Calculated properties

According to LDA on r2SCAN+rVV10 geometries, a freestanding (001)-oriented tetragonal ZrO2 (P42/nmc) thin film with a thickness of 6 cation layers (indices for (a, b, c) = (3.6, 3.6, 5.2) Å, 3 H2O(ads) per 26 Å² on each side) (remark: not checked against measurements) has an energy of the parent bulk crystal relative to the bulk monoclinic (P21/c) phase of 54.7 meV per cation. At the r2SCAN+rVV10 level, a free-standing (101) film of 3 cation layers cut from tetragonal (P42/nmc) Hf0.5Zr0.5O2 (indexed on a 3.6 × 3.6 × 5.2 Å cell, Hf and Zr in alternate planes, in-plane lattice relaxed, with areas as cut, bare) (remark: not checked against measurements) shows an energy of the parent bulk crystal relative to the bulk monoclinic (P21/c) phase of 94.9 meV per cation. At the PBEsol on r2SCAN+rVV10 geometries level, a free-standing (111) film of 5 cation layers cut from polar orthorhombic (Pca21) HfO2 (polar axis c, with 1 HF taken up on each face per 45 Å² cell) (remark: not checked against measurements) shows an energy of the parent bulk crystal relative to the bulk monoclinic (P21/c) phase of 60.0 meV per cation.